Q: What does r2SCAN give for the CdSnP8(1-11) surface (P-1)?
A: The specific surface energy is 0.26 J/m².

Q: What does r²SCAN+U give for the Fe2MoO6(010) surface (Pbcn)?
A: The specific surface energy is 0.84 J/m².

Task: estimate the r²SCAN+rVV10 result for the (120) surface of Sn2TeSe (P21).
Answer: specific surface energy 0.41 J/m²

Task: estimate the PBEsol result for the Ti2BS(0001) surface (R-3m).
Answer: specific surface energy 1.62 J/m²

Task: estimate the r2SCAN result for the (331) surface of half-Heusler LiCaP (F-43m) (remark: may be polar).
Answer: specific surface energy 0.73 J/m²

Task: estimate the r²SCAN+rVV10 result for the Li2CeP2(0001) surface (P-3m1).
Answer: specific surface energy 0.49 J/m²

Task: estimate the r²SCAN+U result for the NiPd(BO3)2(01-12) surface (R-3).
Answer: specific surface energy 1.19 J/m²

Task: estimate the r2SCAN result for the FeNi3B2(110) surface (Fmm2).
Answer: specific surface energy 2.44 J/m²

Task: estimate the r²SCAN+rVV10 result for the Cs3SbTe4(001) surface (Pnma).
Answer: specific surface energy 0.22 J/m²

Q: What does r²SCAN+rVV10 give for the Tl2S(01-13) surface (P-3m1)?
A: The specific surface energy is 0.24 J/m².

Task: estimate the r²SCAN+rVV10 result for the ScMgAl2(116) surface (P42/mmc).
Answer: specific surface energy 1.53 J/m²

Task: estimate the PBEsol result for the CoNiSi4(101) surface (P4/mmm) (spin polarization neglected).
Answer: specific surface energy 1.51 J/m²

Task: estimate the r²SCAN+rVV10 result for the (11-25) surface of NaPt2S3 (P63mc) (remark: may be polar).
Answer: specific surface energy 0.90 J/m²

Q: What does r2SCAN give for the Fe9Sn(121) surface (P4/m)?
A: The specific surface energy is 1.98 J/m².

Task: estimate the r2SCAN result for the IrPtP4(100) surface (P21/c) (remark: may be polar).
Answer: specific surface energy 1.37 J/m²

Task: estimate the r2SCAN result for the NiCd(110) surface (P4/mmm) (spin polarization neglected).
Answer: specific surface energy 1.29 J/m²

Q: What does r2SCAN give for the (010) surface of Cs4MgBi2 (P21/c)?
A: The specific surface energy is 0.18 J/m².

Q: What does r2SCAN give for the (21-30) surface of Li2Ti3Sb3 (P63/mcm)?
A: The specific surface energy is 0.66 J/m².

Q: What does r2SCAN give for the Ba2Hg(BO3)2(001) surface (Pbcn)?
A: The specific surface energy is 0.38 J/m².

Task: estimate the r²SCAN+rVV10 result for the (11-1) surface of InV3O9 (C2/m).
Answer: specific surface energy 0.92 J/m²

Task: estimate the r2SCAN result for the Bi8SiF6(011) surface (P1).
Answer: specific surface energy 0.13 J/m²

Task: estimate the r2SCAN result for the (001) surface of SnP2 (P-421m).
Answer: specific surface energy 0.13 J/m²

Q: What does r2SCAN give for the MgCrIrS4(211) surface (Imma) (remark: may be polar)?
A: The specific surface energy is 1.00 J/m².

Q: What does r²SCAN+rVV10 give for the ordered PbAs0.25P0.75(10-11) surface (R-3)?
A: The specific surface energy is 0.50 J/m².

Q: What does r2SCAN give for the (02-21) surface of Ti3NbB3O13 (R3)?
A: The specific surface energy is 0.67 J/m².

Task: estimate the r²SCAN+rVV10 result for the RbPrZnS3(013) surface (Pnma).
Answer: specific surface energy 0.67 J/m²

Task: estimate the r2SCAN result for the NiCuBe2(331) surface (Fm-3m) (spin polarization neglected).
Answer: specific surface energy 2.32 J/m²

Task: estimate the r2SCAN result for the MgBeS2(120) surface (Pna21).
Answer: specific surface energy 0.59 J/m²

Task: estimate the r²SCAN+U result for the (112) surface of NiMnIn2O6 (P21/c).
Answer: specific surface energy 1.33 J/m²

Q: What does r2SCAN give for the Rb2TeO3(0001) surface (P-3)?
A: The specific surface energy is 0.20 J/m².

Q: What does r2SCAN give for the TiNb3O6(21-31) surface (R-3)?
A: The specific surface energy is 1.15 J/m².

Q: What does r2SCAN give for the TaW2Si6(105) surface (I4/mmm)?
A: The specific surface energy is 2.34 J/m².